First-principles data

BaSrHf₂O₆ (space group I4̄2m)
functional: PBEsol
calculated minimum direct band gap: 3.944 eV